Simulation summary

Within ωB97M-V/SMD//B3LYP-D4, the third transition state in the aqueous cleavage of the B-O bond of B(OH)2-OPO(OH)2 (a cluster model of borophosphosilicate glass) by acid hydrolysis with H3O⁺ (3 further explicit waters, etchant at 1 mol/L, associative path; at this point: B-O breaks) is found to have a B-O WBO (bond to leaving group) of 0.36, an intrinsic atomic orbital (IAO) charge on the B center of 0.93 e and a partial charge on the leaving oxygen from intrinsic atomic orbital analysis of -0.94 e.
the perovskite polymorph of NaTaO3 ((001) thin film at a biaxial misfit strain of 0%, Pnma symmetry, a ≤ b in pseudocubic notation, single-domain state at 0 K, mechanically clamped) was studied in r2SCAN+rVV10 with PBEsol's Born charges and ε∞ (remark: this method missed its lab check; the soft mode is very sensitive to the pseudopotentials), where its effective dielectric constant perpendicular to the film plane over a ±1 MV/cm field range equals 114, its through-thickness polarization induced by a 1 MV/cm field equals 10.00 μC/cm2 and its ESD (1 MV/cm, field normal to film) equals 4.45 J/cm³.
The reaction O-H* + CoCp2 → O-Co(C5H5)* + CpH (CoCp2 = bis(cyclopentadienyl)cobalt) at a full inhibitor layer of bis(dimethylamino)dimethylsilane (bound by SiMe2(NMe2)2 + H* → SiC4H12N* + C2H7N; 0.7 per nm²) on methylated a-SiO2 (SiOCH model) with 2.8 Si-CH3 and 1.4 OH per nm² (lateral cell area: 1.45 nm²) was studied in optB88-vdW//r2SCAN+rVV10 (remark: not checked against measurements; one patch of a glass that a learned potential made; the slab may have a lower form), where its energy change of reaction from isolated reactants to adsorbed products equals -0.11 eV and its E(separated products) − E(separated reactants) equals 1.23 eV.
In at a substitutional site next to Zn at a substitutional site in diamond cubic elemental silicon in Fd-3m, No. 227 (charge 0, spin 1/2, about Cs symmetry, nucleus: Si with 3 Si at 2.33 to 2.37 Å and 1 Zn at 2.38 Å, with the most spin, mean of 2 alike) was studied in hybrid DFT (HSE06) (remark: the cell is far too small for this state), where its Voronoi atomic spin population ρ equals 0.115 electrons, its spin-up minus spin-down s occupation in the atom's PAW sphere equals 0.005 electrons, its l = 1 component of the spin population in the atom's PAW sphere equals 0.050 electrons and its integrated d spin density inside the atomic PAW sphere equals 0.001 electrons.
Within r2SCAN ΔSCF on r2SCAN+rVV10 geometries, a C atom (bonded to 2 H, N and C; one of 2 alike) of intact adsorbed trimethyl(pyrrolidino)silane on amorphous HfO2 with 6.7 OH per nm² (coverage 0.84 per nm²) (remark: its lab check passed, but had no case like this; one small patch, and a learned potential made the glass) is found to have a binding energy Eb of the carbon 1s level with respect to the vacuum level of the surface without adsorbates (calibrated to one measured line) of 289.91 eV.
The initial uptake of tetrakis(dimethylamido)hafnium after the inhibitor 3-hexyne (100 Pa; a layer with a one-molecule gap in each cell wherever it stays) on clean W(110) compared with amorphous HfO2 with an OH density of 6.7 nm⁻² (under 10 Pa of precursor) was studied in transition-state theory on r2SCAN+rVV10 (no better than guessing on published processes) (remark: this method missed its lab check on sticking probabilities; first steps on ideal surfaces, not a film's selectivity; one patch of a glass that a learned potential made; this approach missed its lab check on selectivity; uptake on W(110) is rough), where its log10 of the ratio of the uptake rate on W(110) to that on HfO2 at 150 °C equals -7.4, its log10 of the ratio of the uptake rate on W(110) to that on HfO2 at 250 °C equals -8.1 and its log10 of the ratio of the uptake rate on W(110) to that on HfO2 at 350 °C equals -8.4.
The band of the Ge-H stretch of GeH3 bonded to Si (one mode per cell) at the reacting site after the step GeH4(g) → GeH3* + H* (at the two atoms of one dimer (bare Si and bare Si)) on clean Si0.25Ge0.75(001)-2×1 (lateral cell size 2.5 nm²) was studied in rev-vdW-DF2 (remark: the product may have lower forms), where its harmonic vibrational wavenumber ν̃ equals 2049 cm^-1.
The reaction Si-CH3 + NH3 → Si-NH2 + CH4 of one molecule with one Si-CH3 bond in carbon-doped oxide (SiCOH) with one CH3 per Si (amorphous Si22C22O33H66 model) (in the TS for one 1.84 Å bond picked for low TS energy, with 3 O and 1 C on the attacked Si and 3 H and 1 Si on the leaving C, whose other bonds make 110°, 111° and 113° with the reacting bond) was studied in r2SCAN+rVV10 (remark: the glass is a bond-switching model), where its imaginary frequency ωi of the unstable mode in an otherwise rigid glass equals 933 cm^-1, its distance between the attacked Si and the leaving C equals 2.47 angstrom, its Si(attacked)–N(molecule) distance equals 1.83 angstrom, its r(N_mol···H_transferred) equals 1.14 angstrom and its separation between the departing carbon and the hydrogen being transferred equals 1.60 angstrom.
Within PBE0-D3(BJ)//ωB97X-D3(BJ), the reaction TeCl(NCO)(g) + e⁻ → TeCl(g) + NCO⁻(g) (remark: not checked against measurements) is found to have a 0 K thermochemical threshold energy of -0.93 eV.
Within DFT (r2SCAN), an In atom (neighbours O at 2.12, 2.13, 2.14, 2.17 and 2.20 Å; nearest metal Zn at 3.12 Å; 5.33 Å from the defect) at an O vacancy (charge +1; the missing O was bonded to 1 Ga and 2 Zn; nearest metals Ga at 1.9 Å, Zn at 2.3 Å, Zn at 2.3 Å, Zn at 3.1 Å and In at 3.7 Å) in InGaZnO4 (amorphous, low density, 5.24 g/cm³) (remark: a learned potential made the glass; this form is never the stable one in HSE06) is found to have a s-like net spin within the atom's PAW radius of 0.005 electrons, a p contribution to the atom's net spin in its projector augmented-wave (PAW) sphere of 0.001 electrons and a d contribution to the atomic spin moment inside the PAW sphere of 0.001 electrons.
S on Se's site in free-standing monolayer MoSSe (Janus 2H) was studied in r2SCAN+rVV10, where its favoured charge state q for EF in the middle of the gap equals 0.00 e.
Mo adatom on Si-terminated Mo5Si3(110) was studied in r2SCAN+rVV10//rev-vdW-DF2 (remark: the same calculation in rev-vdW-DF2 missed its lab check), where its E_f vs. bulk Mo equals 1.60 eV.